DFT results

We ran PBE0-D3(BJ) on the gas-phase reaction [Sc(NCO)3]2 → 2 Sc(NCO)3 (remark: not checked against measurements) and found that its Δ_dissH(298 K) is 217.1 kJ mol⁻¹ and its ΔS(298 K, 1 bar) for the reaction is 190 J/(mol K). We ran r²SCAN ΔSCF on r²SCAN+rVV10 geometries on a C atom (in C4H10Al; bonded to 2 H, C and Al) of reacted AlEt3 (split into C4H10Al (on Ni) and C2H5 (on Si)) on bare (010) surface of NiSi (space group Pnma, b < a and b < c) (adsorbed at an areal density of 0.89/nm²) (remark: not checked against measurements; the thin slab distorts; the surface is metastable, as it has a lower form; other products may be lower) and found that its core-level C 1s binding-energy shift (relative to C bonded to 2 H, C and Al in gaseous AlEt3, after adding the adsorbate-free surface's work function) is -0.99 eV, its initial-state part of the C 1s shift (relative to C bonded to 2 H, C and Al in gaseous AlEt3, after adding the adsorbate-free surface's work function) is 0.89 eV and its final-state (screening) part of the C 1s shift (relative to C bonded to 2 H, C and Al in gaseous AlEt3, after adding the adsorbate-free surface's work function) is -1.88 eV. When interstitial O at the asymmetric 52.2° grain boundary (3 -4 0)/(2 -11 10) (Σ75) in bcc W (site ranked 2 of 117 from the most stable by a learned potential, 0.66 solute atoms per nm²) is calculated with r²SCAN + Landauer transport (remark: this method missed its lab check on pure metals' clean boundaries), the Δγ_GB (specific resistance change from the clean GB) is 0.015 fΩ m², the RA product is 1.64 fΩ m², the mean probability of electron backscattering into the (3 -4 0) grain for incidence from that grain is 57.0 %, the mean probability of electron backscattering into the (2 -11 10) grain for incidence from that grain is 57.4 % and the conductance per area from the Landauer formula is 0.3488 ×10¹⁵ S/m². We ran LC-ωPBE-D3(BJ)/SMD//B3LYP-D4 on the aqueous cleavage of the Si-Si bond of SiH(OSiH3)2-SiH3 (a cluster model of silicon's native oxide) by HF (plus 3 explicit H2O, etchant conc. 1 M, proceeding associatively) (remark: this method missed its lab check) and found that its ΔG‡(25 °C, largest rise from reactants or any earlier minimum) is 100.6 kJ mol⁻¹ and its log10 of the reaction rate per bond in 1/s from the Eyring equation at 25 °C with 1 M etchant is -4.8. We ran ωB97X-D3(BJ) on gaseous Rh(acac)(chd)⁻ (doublet, anion of: (acetylacetonato)(1,3-cyclohexadiene)rhodium) and found that its zero-point vibrational energy (ZPVE) is 6.405 eV. We ran hybrid DFT (HSE06) on Si on O's site in Dy2O3 (space group Ia-3) and found that its free-to-bound emission linewidth at 300 K (hole capture in charge state +3) is 0.58 eV. We ran DFT (r2SCAN) on a Ga atom (bonded to 4 O; 3.83 Å from the defect) at an O vacancy holding one H (charge -1; as H on metal; the missing O was bonded to 2 Ga and 2 Zn; nearest metals Zn at 1.3 Å, Zn at 1.6 Å, Ga at 2.3 Å, In at 2.8 Å and Ga at 3.2 Å) in amorphous InGaZnO4 (cooled at 3 K/ps) (remark: such values missed their lab check; a learned potential made the glass; it may ionize in a larger cell; metals trap two of the electrons, and in HSE06 such forms are almost never as stable as charge +1; the sign means little, as η is near 1) and found that its ⁷¹Ga QCC (C_Q) is 17.9 MHz and its EFG asymmetry parameter η is 0.94. When oxygen vacancy in amorphous In–Zn–O (In:Zn = 1:2) (sample #4 (156 atoms), Fermi level at the CBM, relative to ½O2) is calculated with HISS (remark: a learned potential made the glass; not checked against measurements), the min. E_f over sites (charge state +2) is 2.28 eV and the min. E_f over sites (charge state 0) is 2.84 eV. We ran ωB97M-V//r²SCAN+rVV10 on AlMe3 adsorbed on hydroxylated α-Al2O3(0001), with 5.1 terminal OH and 5.1 bridging OH per nm² (coverage 0.73 per nm², intact) (remark: not checked against measurements; counts from the monomer, though the vapour can be largely dimers) and found that its adsorption energy (negative if bound) is -1.41 eV. We ran LDA on r²SCAN+rVV10 geometries on a free-standing rock-salt (Fm-3m) GaN(110) slab with 7 cation layers (pristine surface) (remark: not checked against measurements; unsure, as the film's gap is nearly or fully closed in r2SCAN+rVV10; it may have no barrier to the lower form; only metastable) and found that its surface energy σ (mean of both faces) is 2.1 J/m², its E_rel (ref. bulk WZ, P63mc) is 1352.9 meV per cation and its absolute value of the vacuum-level discontinuity across the film is 0.01 eV. We ran r²SCAN+rVV10 on the etch step (*O)3HfF + H2O(g) → (*O)2HfF(OH)···*OH (H2O adding across the Hf-O back bond; Hf in place of the reacting Si atom) on SiO2(101) surface in the α-cristobalite phase with a silanol number of 4.9 OH/nm² (single silanols) (1.63 nm² slab model) and found that its energy of the highest occupied state of the initial slab, referenced to vacuum is -8.24 eV, its vacuum-aligned LUMO level of the starting slab is -1.61 eV and its Δμ_z per cell (TS − initial surface, z pointing out of the surface) is 0.19 e Å. We ran transition-state theory on ωB97M-V//r²SCAN+rVV10 on the reaction [C6H6N]* + Hf(OtBu)4 → OtBu* + [C6H6N]Hf(OtBu)3 (Hf(OtBu)4 = tetrakis(tert-butoxo)hafnium) at a full inhibitor layer of aniline (bound by aniline + OH* → C6H6N* + H2O; 4.2 per nm²), less one molecule per cell, on amorphous HfO2 with 6.7 OH/nm² (1.19 nm² slab cell, gas phase at 10 Pa) (remark: not checked against measurements; an unconfirmed saddle; crowded by its periodic images; one patch of a glass that a learned potential made; with estimated vibrations) and found that its lg(r_net / s⁻¹) per site, competing pathways excluded, T = 150 °C is -8.6, its lg(r_net / s⁻¹) per site, competing pathways excluded, T = 250 °C is -8.1 and its lg(r_net / s⁻¹) per site, competing pathways excluded, T = 350 °C is -7.8. We ran DFT (r2SCAN) on Ir2Al9 intermetallic (space group P2_1/c) (r2SCAN-relaxed structure, a < b < c) and found that its ratio λ/⟨σ⟩ of mean free path to direction-averaged conductivity (constant λ) is 29.7 ×10⁻¹⁶ Ω m². When a short-circuited thin-film capacitor of (001)-oriented P4mm PbTiO3 contacted by the SrO planes of two SrRuO3(001) electrodes (17 cation planes thick, ending in TiO2, cubic perovskite SrRuO3 strained to fit the film, abrupt single-domain model, planes counted from the interface that the polarization points away from) is calculated with r²SCAN+rVV10 (remark: not checked against measurements), the out-of-plane polar cation–anion displacement in cation layer 13 is 0.17 Å, the out-of-plane polar cation–anion displacement in cation layer 14 is 0.19 Å, the out-of-plane polar cation–anion displacement in cation layer 15 is 0.17 Å, the out-of-plane polar cation–anion displacement in cation layer 16 is 0.20 Å and the out-of-plane polar cation–anion displacement in cation layer 17 is 0.13 Å. We ran PBE0-D3(BJ) on r²SCAN+rVV10 geometries on the reaction Al-O + H2O → Al-OH + H-O of one molecule with one Al-O bond in amorphous Al3O3N (mean over 2 typical bonds) (remark: barely checked against measurements; a learned potential made the glass; probably about 0.2 eV too low, to judge by coupled cluster on molecules; the search is unsure in glasses with a metal; many such bonds gave no path; the molecule may have easier ways to react; at some sites the attacked bond doesn't fully break; at some sites it includes a lasting rearrangement of the glass) and found that its transition-state energy relative to the gas-phase molecule and pristine glass is 1.57 eV. When Mo54Si36O10 as a non-crystalline solid (rapidly cooled from the liquid state) is calculated with DFT-PBEsol (remark: a learned potential made the glass), the min. O–O NN distance is 2.39 Å, the shortest O–Si distance is 1.59 Å, the shortest O–Mo distance is 1.93 Å, the min. Si–Si NN distance is 2.33 Å, the shortest Si–Mo distance is 2.36 Å and the min. Mo–Mo NN distance is 2.42 Å. We ran optB88-vdW//rev-vdW-DF2 on the formation of Mo(NH2)F* and HF* from Mo(NH2)(HF)F* on the Mo/N-terminated (001) facet of β-phase Mo2N (remark: this method puts whole depositions too far uphill) and found that its ΔE_rxn (species adsorbed separately) is -0.01 eV. We ran DD-PBE0 on N on O's site in amorphous In-Zn oxide (In:Zn = 1:5) (at an O site originally bonded to Zn at 2.08 Å, Zn at 2.08 Å, In at 2.20 Å, In at 2.31 Å) (remark: a learned potential made the glass; not checked against measurements, and a related check on crystals missed; a single hole may be bound too weakly; one site in one model) and found that its charge-state transition level (1+/0) under the CBM is 0.91 eV, its charge-state transition level (0/1-) under the CBM is 1.17 eV, its charge-state transition level (1+/0) referenced to the VBM is 1.90 eV and its charge-state transition level (0/1-) referenced to the VBM is 1.64 eV. We ran r²SCAN+SOC + Boltzmann transport with a constant relaxation time on TiNiSi-type LaPtSn (space group Pnma) (r2SCAN-optimized geometry with lattice parameters b < a < c) (remark: the same calculation in r2SCAN missed its lab check on Hall coefficients for a constant mean free path; the mean Hall coefficient's sign depends on the scattering that is assumed; so anisotropic that a polycrystal's value can lie far from the mean) and found that its weak-field ordinary Hall coefficient at 295 K with the magnetic field along the a axis is 8.35 ×10⁻¹⁰ m³/C, its ordinary R_H at 295 K (H ∥ b, low-field limit, negative if electron-like) is -3.36 ×10⁻¹⁰ m³/C, its initial slope dρ_H/dB of the ordinary Hall resistivity at 295 K for B ∥ c (negative if electron-like) is 6.26 ×10⁻¹⁰ m³/C and its low-field ordinary Hall constant at 295 K, averaged over field directions (positive if hole-like) is 3.75 ×10⁻¹⁰ m³/C. When a Ga atom (bonded to 4 O at 1.83 to 1.86 Å) in amorphous In-Ga-Zn oxide (In:Ga:Zn = 1:1:2) (defect-free, quenched sample 5) is calculated with LAK on r²SCAN geometries (remark: such values missed their lab check; a learned potential made the glass), the ⁷¹Ga QCC (C_Q) is 7.9 MHz. When the reaction CHCC* → CH* + C2* on Co(0001) is calculated with rev-vdW-DF2 (remark: this method missed its lab check), the E_a from the adsorbed reactant is 1.06 eV. When an O vacancy near the interface of amorphous Al2O3 on amorphous InGa3Zn2O8 (3.2 Å into the amorphous Al2O3 from interface 1, at a site bonded to 4 Al, Fermi level at the VBM of amorphous InGa3Zn2O8, against O2 molecules) is calculated with HISS (remark: one site in one model; a lower structure may be missing; not checked against measurements), the formation energy of the defect with charge q = +2 is -2.29 eV. We ran one-shot HSE06 on r²SCAN+rVV10 orbitals and geometries on a free-standing (001) film of 3 cation layers cut from brookite (Pbca) TiO2 (indexed on a 9.2 × 5.4 × 5.1 Å cell, bare) (remark: not checked against measurements; it may have no barrier to the lower form; only metastable; the k-mesh can miss a band edge) and found that its IP (average of both sides) is 7.61 eV. We ran B2GP-PLYP-D3(BJ)//ωB97X-D3(BJ) on gaseous CF3I (name: trifluoroiodomethane) (remark: not checked against measurements; spin-contaminated) and found that its anion VDE is 2.99 eV. When vacancy-compensated Ba-doped Pca2₁ ZrO2, Ba on 3.12% of cation sites and vacancies on 1.56% of O sites ((111) film, ε_xx = ε_yy = 0%, single SQS cell (Zr31BaO63)) is calculated with DFT-PBEsol (remark: not checked against measurements), the a-axis lattice constant is 5.276 Å, the unit-cell dimension along the b axis is 5.053 Å and the unit-cell parameter c is 5.094 Å. We ran r²SCAN-D4//ωB97X-D3(BJ) on the gas-phase dissociation S(OH)(OEt) → S(OEt) + OH (remark: not checked against measurements) and found that its bond dissociation energy D_0 is 2.99 eV. We ran BEEF-vdW on rev-vdW-DF2 geometries on an ordered monolayer of the thiol C4H10S (R-SH → RS* + ½ H2, R = butyl) on clean Au(111) single-crystal surface (Γ = 3.92 molecules nm⁻², 2/cell) (remark: not checked against measurements; without the metal adatoms that real thiolates bind; without the herringbone reconstruction) and found that its reaction energy per molecule relative to the uncoated surface and gas-phase molecules (negative = favorable) is -0.33 eV. When removal of a neutral NH2 fragment from Hf(NH2)3⁺ in vacuum to leave Hf(NH2)2⁺ is calculated with ωB97M-V//ωB97X-D3(BJ) (remark: not checked against measurements), the E_diss at 0 K is 4.85 eV. We ran r²SCAN+rVV10 on a rearranged form of bare β-Si3N4(0001), after replacing 2 N by 3 O at 1.3 places per nm² (A = 1.50 nm² per surface cell) (remark: a rebuilt layer, which a real surface needn't reach) and found that its average Bader charge on added O atoms coordinated to 2 Si is -1.67 e and its average O–Si bond length of added O bonded to 2 Si is 1.630 Å. When Int2 (GeCl3-OGeH3 + HCl, Ge–O cleavage, GeO2 cluster model, aq.) (3 further explicit waters, etchant at 1 mol/L, its parts already together, associative path; at this point: adduct) is calculated with B3LYP-D4/C-PCM, the internuclear distance of the scissile Ge–O bond to the leaving group is 2.013 Å. We ran transition-state theory on r²SCAN+rVV10 on one NO molecule in organosilicate glass (SiCOH) with two methyl groups to three Si (modelled as Si27C18O45H54) (at one cell's bottleneck, centred 1.68 Å from the nearest atom of the undisturbed glass, closest contact N to H 2.51 Å) (remark: not checked against measurements; the glass is a bond-switching model; the search can miss sites where the gas takes an electron or reacts; one of the path's saddles is unconfirmed, so the barrier may be too low; the top is approximate, as no saddle converged; uncertain by an order of magnitude or more; a real film may be far more permeable) and found that its log10 P at 25 °C for that cell (dilute-gas permeability P in mol/(m·s·Pa)) is -14.2, its log10 P at 200 °C for that cell (dilute-gas permeability P in mol/(m·s·Pa)) is -14.1 and its log10 P at 400 °C for that cell (dilute-gas permeability P in mol/(m·s·Pa)) is -14.0. We ran r²SCAN + T-matrix and Boltzmann transport on a lithium atom occupying an indium lattice site in zincblende indium arsenide (space group F-43m) (-2 charge state, 1 × 10²⁰ defects per cm³, at 300 K within the relaxation time approximation, excluding scattering by free carriers) (remark: this method missed its lab check on dopants that give free carriers; the defect's scattering is probably a little low; the change in the bonds probably reaches beyond the atoms calculated; the host's gap nearly or wholly closes in this functional) and found that its frequency below which phonons contribute 50% of κ_L is 0.86 THz and its cutoff phonon mean free path for 50% accumulation of κ_lat is 370 nm.